Y-Ta-Ru compound YTa5Ru4 (P4/mmm, #123) by PBEsol -> density 13.85 g/cm³, states at Fermi level 0.86 per eV per atom
LiSr4N2I3 (R-3m, #166) by r²SCAN+rVV10 -> calculated least direct gap 2.29 eV
lanthanum iron germanide (LaFe2Ge2) (I4/mmm, #139) by r2SCAN -> density 7.18 g/cm³, energy above competing phases 43 meV/atom, cohesive energy 4.64 eV/atom, states at Fermi level 0.55 per eV per atom
zinc-doped GaSb with a dopant concentration of 10^20.18 cm⁻³, grown at 700 °C and anion share 0.6 by HSE (33% exact exchange) with Kumagai-Oba correction -> acceptor level 0.0106 eV
4H-SiC crystal grown in hydrogen (10^−1 bar, 2000 °C, anion share 0.5) with Al incorporated at 10^18.9 cm⁻³ and then heat-treated at 1200 °C by r²SCAN (remark: hydrogen from H2 or its compound with the anion, whichever gives it the lower chemical potential) -> log10 of the holes per cm³ 18.16, log10 of the compensating charge per cm³ 13.83, log10 of the solubility per cm³ 20.39, supersaturation -1.25 eV
Ba4Zn2SiSb3 (Cm, #8) by r2SCAN -> net moment 0.0 μB per atom
rubidium potassium aluminum germanide (RbKAl2Ge2) (P-3m1, #164) by r2SCAN -> net moment 0.0 μB per atom
Ba-Y-Pb compound Ba4Y3Pb4 (P-42m, #111), (001) slab by PBE -> surface energy 0.3 J/m²